Calculated properties

Compound & Theory & Remark & Energy barrier for the surface reaction from the adsorbed initial state [eV] \\
\hline
reaction Ti(N(CH3)2)2(Cp)* → Ti(N(CH3)2)(Cp)* + N(CH3)2* on Si-terminated C49-TiSi2(021) (axes a < c < b) & rev-vdW-DF2 & this method missed its lab check; the saddle has no imaginary mode on a rigid slab & 0.16 \\